According to PBEsol, Bi$_{2}$SnZn (I$\bar{4}$2d, tetragonal) has an average volume per atom of 34 A^3/atom. At the PBEsol level, Ni$_{2}$Pd$_{2}$GeSi (P4mm, tetragonal) shows a C33 of 338.0 GPa, a C44 of 70.97 GPa, a direction-averaged Drude plasma frequency of 3.468 eV, an ω$_{p}$ (basal plane) of 3.536 eV, a free-carrier plasma energy in the c direction of 3.328 eV and an orientation-averaged ρλ product of 26.45 10⁻¹⁶ Ω m². At the LDA level, GaCl$_{2}$I (C2/m, monoclinic) (at 6 GPa) shows a calculated smallest direct gap of 2.772 eV. According to HSE06+BSE, Bi$_{2}$KRbF$_{8}$ (C2/m, monoclinic) has a binding energy of the first direct exciton of 1.523 eV, a lowest dipole-allowed exciton energy of 4.631 eV and a refractive index n at 589 nm with electron-hole interaction of 1.784. According to r2SCAN, GaAl$_{3}$Sb$_{3}$P (R3m, rhombohedral) has an average electron effective mass of 0.15 mₑ. According to PET-OMAD-S (machine-learned potential), GaInBP$_{3}$ (P6$_{3}$mc, hexagonal) (-3% biaxial strain in the (0001) plane) (remark: without LO-TO splitting) has an ω$_{max}$(Γ) of 687 cm^-1. At the PBEsol level, BaPtCu (P-6m2) (on the lattice of BaPtZn) shows an in-plane ρλ product of 15.10 10⁻¹⁶ Ω m² and a ρ$_{0λ}$ along c of 53.43 10⁻¹⁶ Ω m². According to r2SCAN, Sc2InAlN4 (R-3m) (+1% uniaxial strain along [0001]) has a calculated smallest direct gap of 2.453 eV.